{"formula": "hexagonal TaNi7", "sg": "P-6m2", "case": "neutral N_i, Ta-rich case, periodic cell with 24 atoms", "xc": "DFT-PBEsol", "defect formation enthalpy ΔHf [eV]": 0.22}
{"formula": "hexagonal In3AlO6", "sg": "P-6m2", "case": "neutral V_O (next to 4 In), 30-atom supercell, elemental reference states", "xc": "DFT-PBEsol", "defect formation enthalpy ΔHf [eV]": 3.49}
{"formula": "monoclinic CaAg2Cu9", "sg": "C2/m", "case": "neutral Ag_Cu (site 1 of 3), 36-atom supercell, elemental reference states", "xc": "DFT-r2SCAN", "defect formation enthalpy ΔHf [eV]": 0.42}
{"formula": "orthorhombic ScGe3", "sg": "Cmcm", "case": "neutral B_i, Sc-rich case, periodic cell with 32 atoms", "xc": "DFT-r2SCAN", "defect formation enthalpy ΔHf [eV]": 1.41}
{"formula": "monoclinic CrTiTaC3", "sg": "Cm", "case": "neutral V_Ta (site 2 of 2), 24-atom supercell, elemental reference states", "xc": "DFT-PBEsol", "defect formation enthalpy ΔHf [eV]": 5.68}
{"formula": "tetragonal Y2Zn4GaAl3", "sg": "P-4m2", "case": "neutral Ga_Al (4-fold site), 30-atom supercell, elemental reference states", "xc": "DFT-r2SCAN", "defect formation enthalpy ΔHf [eV]": 0.00}
{"formula": "orthorhombic Zr2IrPtSi2", "sg": "Pmn21", "case": "neutral Zr_Ir, 24-atom supercell, elemental reference states", "xc": "DFT-PBEsol", "defect formation enthalpy ΔHf [eV]": 2.21}
{"formula": "alpha-niobium(IV) oxide", "case": "neutral V_O (site 4 of 4), O-rich case, periodic cell with 48 atoms", "xc": "DFT-HSE06", "remark": "doubtful: it includes the strain energy of another functional's geometry", "defect formation enthalpy ΔHf [eV]": 6.07}
{"formula": "tetragonal Ba2CuBiO6", "sg": "I4/mmm", "case": "neutral V_O (site 1 of 2), 40-atom supercell, elemental reference states", "xc": "DFT-r2SCAN", "defect formation enthalpy ΔHf [eV]": 0.59}
{"formula": "Pd2Se3", "case": "neutral Pd_Se (3-fold site) in a sheet, Pd-rich case, periodic cell with 20 atoms", "xc": "DFT (LDA)", "remark": "doubtful: it includes the strain energy of another functional's geometry", "defect formation enthalpy ΔHf [eV]": 1.88}
{"formula": "tetragonal InAl3P4", "sg": "P-4m2", "case": "neutral V_In, 64-atom supercell, elemental reference states", "xc": "DFT (LDA)", "remark": "doubtful: it includes the strain energy of another functional's geometry", "defect formation enthalpy ΔHf [eV]": 4.32}
{"formula": "trigonal Co7Ni2", "sg": "P-31m", "case": "neutral V_Ni, Ni-rich case, periodic cell with 27 atoms", "xc": "PET-OMat-S (machine-learned potential)", "defect formation enthalpy ΔHf [eV]": 1.72}
{"formula": "tetragonal La2IrPt3Si4", "sg": "P-4m2", "case": "neutral La_Pt (4-fold site), 40-atom supercell, elemental reference states", "xc": "r2SCAN+SOC", "remark": "doubtful: it includes the strain energy of another functional's geometry", "defect formation enthalpy ΔHf [eV]": 3.51}
{"formula": "hexagonal Ca2AgZn2P3", "sg": "P63/mmc", "case": "neutral P_Ag, 48-atom supercell, elemental reference states", "xc": "optPBE-vdW", "remark": "doubtful: it includes the strain energy of another functional's geometry", "defect formation enthalpy ΔHf [eV]": 0.93}
{"formula": "orthorhombic Ba2TaAs3", "sg": "Cmcm", "case": "neutral Cu_i, 24-atom supercell, elemental reference states", "xc": "r2SCAN+D3(BJ)-ATM", "defect formation enthalpy ΔHf [eV]": 1.32}
{"formula": "monoclinic Ta3NbV2C3", "sg": "Cm", "case": "neutral Va_Ta (site 3 of 3), 27-atom supercell, elemental reference states", "xc": "r2SCAN+SOC", "remark": "doubtful: it includes the strain energy of another functional's geometry", "defect formation enthalpy ΔHf [eV]": 5.02}
{"formula": "MgY3Pd2CuAl2", "sg": "Amm2", "case": "neutral Cu-on-Pd antisite, 36-atom cell, from the pure elements", "xc": "DFT-r2SCAN", "defect formation enthalpy ΔHf [eV]": 1.39}
{"formula": "tetragonal AuAg2Sn", "sg": "P4/mmm", "case": "neutral V_Ag, 32-atom supercell, elemental reference states", "xc": "PET-MAD-S 1.6 (machine-learned potential)", "defect formation enthalpy ΔHf [eV]": 0.24}
{"formula": "rhombohedral LaHfP2", "sg": "R-3m", "case": "neutral V_Hf, 28-atom supercell, elemental reference states", "xc": "DFT-r2SCAN", "defect formation enthalpy ΔHf [eV]": 4.46}
{"formula": "Ti6CO2", "sg": "Pnnm", "case": "neutral C vacancy, 36-atom cell, from the pure elements", "xc": "DFT-r2SCAN", "defect formation enthalpy ΔHf [eV]": 2.08}
{"formula": "tetragonal CoPd6Zn", "sg": "P4/mmm", "case": "neutral Pd_Co, 32-atom supercell, elemental reference states", "xc": "DFT-r2SCAN", "defect formation enthalpy ΔHf [eV]": -0.17}
{"formula": "orthorhombic VMnIrNi", "sg": "Pmmm", "case": "neutral Mn_Ir, 32-atom supercell, elemental reference states", "xc": "DFT-r2SCAN", "remark": "doubtful", "defect formation enthalpy ΔHf [eV]": 0.94}
{"formula": "SrRh6Ge3Si", "sg": "P-6m2", "case": "neutral Si interstitial, 33-atom cell, from the pure elements", "xc": "revTPSS", "remark": "doubtful: it includes the strain energy of another functional's geometry", "defect formation enthalpy ΔHf [eV]": 2.04}
{"formula": "hexagonal MgTi5", "sg": "P-6m2", "case": "neutral Ti_Mg, Ti-rich case, periodic cell with 24 atoms", "xc": "DFT-HSE06", "remark": "doubtful: it includes the strain energy of another functional's geometry", "defect formation enthalpy ΔHf [eV]": 0.15}